DFT results

reaction 1/3 Ru3(CO)12(g) → Ru(s) + 4 CO(g) by RPBE//rev-vdW-DF2 (remark: this method missed its lab check, putting depositions too far uphill) => ΔE_rxn (electronic) 2.75 eV, Gibbs free energy of reaction at 200 °C and 1 bar partial pressure of each gas -0.05 eV, Gibbs free energy of reaction at 300 °C and 1 bar partial pressure of each gas -0.58 eV, Gibbs free energy of reaction at 400 °C and 1 bar partial pressure of each gas -1.11 eV
MoF6 (g) + 3 CH3OH (g) = Mo (s) + 3 HCHO (g) + 6 HF (g) by rev-vdW-DF2 (remark: this method missed its lab check, putting depositions too far uphill) => ΔE_rxn (electronic) 4.93 eV, Gibbs free energy of reaction at 200 °C and 1 bar partial pressure of each gas 1.15 eV, Gibbs free energy of reaction at 300 °C and 1 bar partial pressure of each gas 0.46 eV, Gibbs free energy of reaction at 400 °C and 1 bar partial pressure of each gas -0.24 eV